Calculated properties

With DFT-r2SCAN, we obtain for P diffusion along the coincidence interface of Ir(111) with O-terminated α-quartz SiO2(0001) (matched at 13:4 surface cells, rotated by 13.9°, SiO2 strained by -0.4% and -0.4%) (remark: this method missed its lab check; an idealized interface; metastable, as the host can rebuild around the defect) an energy of the P interstitial or interstitialcy above the most stable state of P there of 0.00 eV.